Computed values

PBEsol predicts that Hf<sub>2</sub>ZrTiO<sub>8</sub> [I-4] has a static dielectric constant of 42.1.
PBEsol gives BaSrZrTiO<sub>6</sub> [F-43m] a static dielectric constant of 171.6.
PBE gives antifluorite Na<sub>2</sub>O a static dielectric constant of 7.5. As measured, Na2O (Fm-3m) has a static permittivity of 15 (at 450 MHz).
PBE predicts that ZnSnO<sub>3</sub> [C2/m] has a static dielectric constant of 11.1.